First-principles data

[DFT (r2SCAN)] Sc3MgGa2 (P-3m1) (remark: metallic, and in good metals electrons carry most of the heat): bulk over shear modulus = 1.84, longitudinal sound speed = 5.46 km/s, transverse sound speed = 3.06 km/s, mean sound speed = 3.41 km/s, Debye temperature = 376 K, minimum lattice thermal conductivity = 0.88 W/(m K)
[r2SCAN+rVV10] CoTaSe4 (Pmn21): plasma frequency = 0.49 eV, rms Fermi velocity = 1.52 ×10⁵ m/s, resistivity times mean free path = 351 ×10⁻¹⁶ Ω m², lowest plasma frequency = 0.18 eV, highest plasma frequency = 0.75 eV, resistivity times mean free path along best axis = 161 ×10⁻¹⁶ Ω m²
[DFT (r2SCAN)] Ti4Nb3Mo4 (C2/m): volume = 17 Å³/atom
[DFT (r2SCAN)] CdNi4Th (F-43m): states at Fermi level with spin-orbit coupling = 0.40 per eV per atom
[r2SCAN+rVV10] La8GeBi3Te4 (R-3m): electrons per atom (filled shells, La 5d) = 2.0, electrons per atom (filled shells, La 4f) = 0.2, band centre from the Fermi level (filled shells, La 4f) = -1.92 eV, electrons per atom (filled shells, Ge 4s) = 1.4, band centre from the Fermi level (filled shells, Ge 4s) = -7.73 eV, electrons per atom (filled shells, Ge 4p) = 3.1
[DFT (r2SCAN)] Cu2Pt7Sr3 (R-3m): colour CIELAB (L*) = 82, colour CIELAB (a*) = 0.00, colour CIELAB (b*) = 6, colour CIELAB (C*) = 6
[DFT (r2SCAN)] AlAg2AsS4 (P1): volume = 23 Å³/atom
[r2SCAN+rVV10] Cu2AgKTe2 (C2/m): electrons per atom (filled shells, Te 5s) = 1.8, band centre from the valence band top (filled shells, Te 5s) = -11.90 eV, electrons per atom (filled shells, Te 5p) = 4.9, band centre from the valence band top (filled shells, Te 5p) = -3.35 eV
[DFT (r2SCAN)] In2Ni2Ca (C2/m): reflectance (450 nm) = 49 %, reflectance (550 nm) = 57 %, reflectance (633 nm) = 63 %, reflectance (650 nm) = 64 %
[DFT (r2SCAN)] Nb3V3Sn2 (R32): net magnetic moment = 0.3 μB/atom
[hybrid DFT (HSE06)] AlPSe3S (P1): calculated least direct gap = 2.67 eV, calculated band gap with spin-orbit coupling = 2.33 eV
[DFT (r2SCAN)] Bi2NbHf6 (P-62m): interband ε2 (3 eV) = 16, interband ε2 (5 eV) = 12